| formula | symmetry | theory | result |
|---|---|---|---|
| Ga1 In1 Te3 | Cmc2_1, orthorhombic | r2SCAN+D3(BJ) | onset of strong absorption (10 per μm) 1.747 eV; reflectance at 589 nm 37.92 %; refractive index at 589 nm 3.948; extinction coefficient at 589 nm 0.978; refractive index at 193 nm 1.377 |
| Ir3 P8 Rh1 | P1, triclinic | GGA-PBEsol | onset of strong absorption (10 per μm) 1.646 eV; reflectance at 589 nm 44.38 %; refractive index at 589 nm 4.794; extinction coefficient at 589 nm 0.952; refractive index at 193 nm 1.950; extinction coefficient at 193 nm 2.547 |
| O4 Se1 Te1 | Pmc2_1, orthorhombic | evGW@r2SCAN | onset of strong absorption (10 per μm) 5.981 eV; reflectance at 589 nm 11.46 %; refractive index at 589 nm 2.023; extinction coefficient at 589 nm 0.000; refractive index at 193 nm 3.085; extinction coefficient at 193 nm 0.787 |
| YBiMo2N6 | C2/c | GGA-PBEsol | onset of strong absorption (10 per μm) 2.111 eV; reflectance at 589 nm 38.19 %; refractive index at 589 nm 4.183; extinction coefficient at 589 nm 0.457; refractive index at 193 nm 1.991; extinction coefficient at 193 nm 2.070 |
| Ir1 Li1 Sn1 Ti1 | F-43m, cubic | WC | onset of strong absorption (10 per μm) 1.530 eV; reflectance at 589 nm 58.23 %; refractive index at 589 nm 5.155; extinction coefficient at 589 nm 3.388; refractive index at 193 nm 1.724; extinction coefficient at 193 nm 2.267 |
| Ag1 Au1 La6 O12 | C2/m, monoclinic | r²SCAN | onset of strong absorption (10 per μm) 2.588 eV; reflectance at 589 nm 18.84 %; refractive index at 589 nm 2.517; extinction coefficient at 589 nm 0.194; refractive index at 193 nm 2.345; extinction coefficient at 193 nm 1.000 |
| Cd1 Li8 N4 Zn1 | P2/m, monoclinic | r²SCAN | onset of strong absorption (10 per μm) 2.517 eV; reflectance at 589 nm 23.67 %; refractive index at 589 nm 2.895; extinction coefficient at 589 nm 0.030; refractive index at 193 nm 1.300; extinction coefficient at 193 nm 1.295 |
| Al1 Ga1 Mg1 S3 Se1 | Cm, monoclinic | GGA-PBEsol | onset of strong absorption (10 per μm) 3.229 eV; reflectance at 589 nm 21.58 %; refractive index at 589 nm 2.735; extinction coefficient at 589 nm 0.006; refractive index at 193 nm 2.290; extinction coefficient at 193 nm 2.014 |
| MgGa2SnN4 | Pmm2 | GGA-PBEsol | onset of strong absorption (10 per μm) 2.614 eV; reflectance at 589 nm 21.57 %; refractive index at 589 nm 2.687; extinction coefficient at 589 nm 0.332; refractive index at 193 nm 2.359; extinction coefficient at 193 nm 1.532 |
| H1 S1 Se1 V1 | Pm, monoclinic | vdW-DF2 | onset of strong absorption (10 per μm) 1.688 eV; reflectance at 589 nm 52.80 %; refractive index at 589 nm 5.067; extinction coefficient at 589 nm 2.477; refractive index at 193 nm 0.744; extinction coefficient at 193 nm 1.238 |
| cesium hexafluoroosmate(V) | R-3m, rhombohedral | r2SCANh | onset of strong absorption (10 per μm) 5.884 eV; reflectance at 589 nm 5.215 %; refractive index at 589 nm 1.592; extinction coefficient at 589 nm 0.000; refractive index at 193 nm 1.165; extinction coefficient at 193 nm 1.659 |
| As5 Ga3 In3 P1 | R3, rhombohedral | rMGGAC | onset of strong absorption (10 per μm) 2.882 eV; reflectance at 589 nm 27.95 %; refractive index at 589 nm 3.242; extinction coefficient at 589 nm 0.074; refractive index at 193 nm 1.588; extinction coefficient at 193 nm 2.777 |
| Li3PSe4 | I-42m | HSE | onset of strong absorption (10 per μm) 3.772 eV; reflectance at 589 nm 15.08 %; refractive index at 589 nm 2.270; extinction coefficient at 589 nm 0.000; refractive index at 193 nm 1.810; extinction coefficient at 193 nm 1.014 |
| Ag1 Au1 Ca1 S4 Si1 | C2, monoclinic | mBJ | onset of strong absorption (10 per μm) 3.440 eV; reflectance at 589 nm 17.67 %; refractive index at 589 nm 2.450; extinction coefficient at 589 nm 0.008; refractive index at 193 nm 2.290; extinction coefficient at 193 nm 1.479 |
| Cd1 O5 Zn4 | I-4, tetragonal | r²SCAN | onset of strong absorption (10 per μm) 2.599 eV; reflectance at 589 nm 13.00 %; refractive index at 589 nm 2.044; refractive index at 193 nm 1.970; extinction coefficient at 193 nm 0.500 |
| CsRbCuAuCl6 | I-4m2 | LC-ωPBE | onset of strong absorption (10 per μm) 5.758 eV; reflectance at 589 nm 11.59 %; refractive index at 589 nm 2.032; extinction coefficient at 589 nm 0.000; refractive index at 193 nm 2.897; extinction coefficient at 193 nm 1.864 |